Calculated properties

Crystal & Symmetry & Method & Result \\
\hline
Mg18Al11 & Cm & r²SCAN & stiffness coefficient c$_{44}$ 38.0 GPa; stiffness coefficient c$_{55}$ 21.5 GPa; stiffness coefficient c$_{66}$ 20.4 GPa; stiffness coefficient c$_{15}$ -1.6 GPa; stiffness coefficient c$_{25}$ -1.1 GPa; stiffness coefficient c$_{35}$ 1.6 GPa \\
Bi$_{4}$Ru$_{2}$O$_{11}$ & P$\bar{1}$, triclinic & r²SCAN & stiffness coefficient c$_{24}$ 2.2 GPa; stiffness coefficient c$_{25}$ -11.5 GPa; stiffness coefficient c$_{26}$ -0.1 GPa; stiffness coefficient c$_{34}$ -0.2 GPa; stiffness coefficient c$_{35}$ -19.2 GPa; stiffness coefficient c$_{36}$ -1.0 GPa \\
La$_{2}$Si$_{2}$O$_{7}$ & P2$_{1}$/c, monoclinic & r²SCAN & stiffness coefficient c$_{11}$ 131 GPa; stiffness coefficient c$_{12}$ 102 GPa; stiffness coefficient c$_{13}$ 80.0 GPa; stiffness coefficient c$_{22}$ 243 GPa; stiffness coefficient c$_{23}$ 99.8 GPa; stiffness coefficient c$_{33}$ 166 GPa \\
Sr$_{2}$PtIn$_{2}$ & C2/m, monoclinic & r²SCAN & stiffness coefficient c$_{44}$ 25.5 GPa; stiffness coefficient c$_{55}$ 23.5 GPa; stiffness coefficient c$_{66}$ 16.9 GPa; stiffness coefficient c$_{15}$ -2.9 GPa; stiffness coefficient c$_{25}$ 6.0 GPa; stiffness coefficient c$_{35}$ -1.0 GPa \\
Ti6CuAl5 & Cmmm & r²SCAN & stiffness coefficient c$_{44}$ 111 GPa; stiffness coefficient c$_{55}$ 111 GPa; stiffness coefficient c$_{66}$ 101 GPa \\
Ti$_{2}$TaSi$_{6}$ & C222, orthorhombic & r²SCAN & stiffness coefficient c$_{11}$ 359 GPa; stiffness coefficient c$_{12}$ 56.6 GPa; stiffness coefficient c$_{13}$ 59.7 GPa; stiffness coefficient c$_{22}$ 368 GPa; stiffness coefficient c$_{23}$ 49.4 GPa; stiffness coefficient c$_{33}$ 449 GPa \\
TaCo$_{2}$B$_{3}$ & Pnma, orthorhombic & r²SCAN & stiffness coefficient c$_{44}$ 208 GPa; stiffness coefficient c$_{55}$ 196 GPa; stiffness coefficient c$_{66}$ 216 GPa \\
C$_{18}$H$_{13}$Br & P$\bar{1}$, triclinic & r2SCAN+rVV10 & stiffness coefficient c$_{45}$ 1.7 GPa; stiffness coefficient c$_{46}$ -0.6 GPa; stiffness coefficient c$_{56}$ 1.4 GPa \\